DFT results

| formula | space group | theory | shear elastic modulus [GPa] | elastic modulus [GPa] |
|---|---|---|---|---|
| HfTiN2 | C2/m | r2SCAN | 170 | 421 |
| LaMgSi | I4/mmm | r²SCAN+rVV10 | 43 | 103 |
| lithium magnesium platinum antimonide (LiMgPtSb) | F4̄3m, no. 216 | r²SCAN+rVV10 | 36 | 96 |
| strontium pyrotantalate | Cmcm, no. 63 | r²SCAN+rVV10 | 77 | 195 |
| AsCaI | P2₁/m, no. 11 | r2SCAN | 15 | 35 |
| half-Heusler GaLiSn | F4̄3m, no. 216 | r²SCAN+rVV10 | 39 | 93 |
| La-Ni-Ga compound La₃Ni₄Ga₂ | C2/m, no. 12 | r²SCAN+rVV10 | 22 | 62 |
| calcium platinum silicide (CaPt₄Si₂) | P4₂/mnm, no. 136 | r2SCAN | 57 | 154 |